Calculated properties

formula & space group & system & theory & remark & cleavage energy [J/m²] \\
\hline
TiMn2S6 & C2/m & sheet, 1 layer & rVV10 & - & 0.39 \\
NiTeS & P3m1 & ultrathin sheet, 2 ML & DFT (LDA) & - & 0.77 \\
PoSbBr & P3m1 & ultrathin sheet, 1L & rVV10 & - & 0.48 \\
Fe2Te & P-3m1 & ultrathin sheet, 2 ML & DFT (LDA) & - & 0.35 \\
ZrV2SnSe8 & C2 & ultrathin sheet, 1L & r2SCAN+D3(BJ) & - & 0.38 \\
Mn2GeI6 & P-31m & sheet, 1 layer & rVV10 & not the ground state & 0.28 \\
Nb2Sn3S10 & C2/m & ultrathin sheet, 2 ML & r2SCAN+D3(BJ) & - & 0.34 \\
SnGeSb4Te8 & Pm & ultrathin sheet, 2 ML & SevenNet-l3i5+D3(BJ) (machine-learned potential) & - & 0.49 \\